optB88-vdW gives Bi_{Ag} in PtAg3 [Pm-3m] (1 in 24) (remark: doubtful: it includes the strain energy of another functional's geometry) a substitution energy of 0.1 eV.
HISS gives neutral V_{Te} in a sheet of Ti2SiAsTe2 (24-atom cell) (remark: doubtful) a work function of 4.8 eV.
r²SCAN predicts that Mg substituting for Ir (site 1 of 2) in FeIr3 [P4/mmm] (1 in 24) (remark: doubtful: it includes the strain energy of another functional's geometry) has a substitution energy of -0.2 eV.
r²SCAN predicts that Fe3Co4 [Fmmm] has a density of states within about 0.4 eV of the Fermi level of 0.735 states/eV per atom, a spin polarisation near the Fermi level of -63.68 % and a largest spin moment on one atom of 2.897 μB.
LDA predicts that Zn3Ga5 [R-3m] has a density of states within about 0.4 eV of the Fermi level of 0.376 states/eV per atom.
SCAN+rVV10 gives neutral V_{C} in TiNb3CN3 [Pm-3m] (32-atom cell, from the pure elements) (remark: doubtful: it includes the strain energy of another functional's geometry) a formation energy of -0.2 eV.
MACE-MPA-0 (machine-learned potential) predicts that Sc8FeCu2 [C2/m] has a formation energy of -0.1 eV/atom.
PBEsol predicts that the (100) surface of Cu2GeSTe2 [Imm2] (6.2 Å film) has a density of states within about 0.2 eV of the Fermi level of 0.443 states/eV per atom.